First-principles data

At the PET-OMat-S (machine-learned potential) level, Al6CoCu2Ni (P3m1) shows a G_VRH of 77.02 GPa, a Hill-averaged Young's modulus of 190.0 GPa, a stiffness matrix element C11 of 216.8 GPa, a stiffness matrix element C12 of 79.82 GPa, a stiffness matrix element C13 of 51.87 GPa and a stiffness matrix element C33 of 268.4 GPa.